DFT results

DD-r²SCAN predicts that a defect pair of a Hf-for-La substitution and a Zr-for-La substitution in hexagonal lanthanum oxide (lowest formation energy configuration for each q) (remark: the supercell may bias an open shell's anisotropy; not checked against measurements) has a slope of the formation energy with tensile biaxial strain in the (001) plane (charge -1, Fermi level at the valence band top) of 181 meV/%, a slope of the formation energy with tensile strain under uniaxial stress along [100] (charge -1, Fermi level at the valence band top, minimum over orientations) of -63 meV/% and a slope of the formation energy with tensile strain under uniaxial stress along [100] (charge -1, Fermi level at the valence band top, maximum over orientations) of 84 meV/%. HSE06 predicts that a defect pair of a Ca-for-Ga substitution and an interstitial Li atom in beta-gallium oxide in C2/m (lowest formation energy configuration for each q) (remark: the supercell may bias an open shell's anisotropy; not checked against measurements) has a slope of the formation energy with tensile biaxial strain in the (001) plane (charge +1, Fermi level at the valence band top) of -396 meV/% and a slope of the formation energy with tensile strain under uniaxial stress along [100] (charge +1, Fermi level at the valence band top) of -158 meV/%. HSE06 gives a defect pair of a B-for-Si substitution and a Hf-for-Si substitution in beta-silicon nitride (lowest formation energy configuration for each q) (remark: the supercell may bias an open shell's anisotropy; not checked against measurements) a slope of the formation energy with tensile biaxial strain in the (001) plane (charge 0) of -133 meV/%, a slope of the formation energy with tensile strain under uniaxial stress along [100] (charge 0, minimum over orientations) of -134 meV/% and a slope of the formation energy with tensile strain under uniaxial stress along [100] (charge 0, maximum over orientations) of 18 meV/%. DD-r²SCAN gives a defect pair of a P-for-Si substitution and a Ti-for-Hf substitution in hafnon (hafnium silicate) (lowest formation energy configuration for each q) (remark: the supercell may bias an open shell's anisotropy; not checked against measurements) a slope of the formation energy with tensile biaxial strain in the (001) plane (charge 0) of 91 meV/%, a slope of the formation energy with tensile strain under uniaxial stress along [100] (charge 0, minimum over orientations) of 26 meV/% and a slope of the formation energy with tensile strain under uniaxial stress along [100] (charge 0, maximum over orientations) of 60 meV/%. r²SCAN predicts that a Cu-for-Zr substitution in cubic zirconium nitride (remark: not checked against measurements) has a slope of the formation energy with tensile biaxial strain in the (001) plane of 37 meV/% and a slope of the formation energy with tensile strain under uniaxial stress along [100] of 15 meV/%. HSE06 predicts that a defect pair of a Hf-for-Si substitution and a Mg-for-Si substitution in α-quartz silica in P3221 (lowest formation energy configuration for each q) (remark: the supercell may bias an open shell's anisotropy; depends on the cell's size; not checked against measurements) has a slope of the formation energy with tensile biaxial strain in the (001) plane (charge -1, Fermi level at the valence band top) of -174 meV/%, a slope of the formation energy with tensile strain under uniaxial stress along [100] (charge -1, Fermi level at the valence band top, minimum over orientations) of -124 meV/% and a slope of the formation energy with tensile strain under uniaxial stress along [100] (charge -1, Fermi level at the valence band top, maximum over orientations) of -57 meV/%. r²SCAN gives a defect pair of a Mg-for-Hf substitution and a W-for-Hf substitution in HZO in Pc (ordered alloy, ground-state structure in each charge state) (remark: the supercell may bias an open shell's anisotropy; not checked against measurements) a slope of the formation energy with tensile biaxial strain in the (001) plane (charge -2, Fermi level at the valence band top) of 28 meV/% and a slope of the formation energy with tensile strain under uniaxial stress along [100] (charge -2, Fermi level at the valence band top) of 54 meV/%. r²SCAN gives a defect pair of a Nb-for-Hf substitution and an Y-for-Hf substitution in baddeleyite-type hafnium oxide (lowest formation energy configuration for each q) (remark: the supercell may bias an open shell's anisotropy; not checked against measurements) a slope of the formation energy with tensile biaxial strain in the (001) plane (charge -1, Fermi level at the valence band top) of -130 meV/% and a slope of the formation energy with tensile strain under uniaxial stress along [100] (charge -1, Fermi level at the valence band top) of -77 meV/%. HSEsol gives a defect pair of an Al-for-Mg substitution and a Li-for-Mg substitution in magnesium oxide (lowest formation energy configuration for each q) (remark: the supercell may bias an open shell's anisotropy; not checked against measurements) a slope of the formation energy with tensile biaxial strain in the (001) plane (charge +1, Fermi level at the valence band top, minimum over orientations) of 48 meV/%, a slope of the formation energy with tensile biaxial strain in the (001) plane (charge +1, Fermi level at the valence band top, maximum over orientations) of 66 meV/%, a slope of the formation energy with tensile strain under uniaxial stress along [110] (charge +1, Fermi level at the valence band top, minimum over orientations) of 14 meV/% and a slope of the formation energy with tensile strain under uniaxial stress along [110] (charge +1, Fermi level at the valence band top, maximum over orientations) of 34 meV/%.